{"formula": "shorted FeCAP made of (001)-oriented Pca21 Hf0.5Zr0.5O2 and W(110) electrodes", "case": "8 cation planes, ordered alloy, bcc W in-plane strained to the film, abrupt interfaces and one domain, polarization from a cubic fluorite reference pointing toward the top interface, single O atom inserted between cation planes 5 and 6 from the bottom, one per 79 Å², neutral", "xc": "r2SCAN+rVV10", "remark": "not checked against measurements", "distance from the added O to the nearest Zr after relaxation [angstrom]": 2.07, "distance from the added O to the nearest O (after relaxation) [Å]": 2.36, "distance from the added O to the nearest Hf after relaxation [angstrom]": 2.05}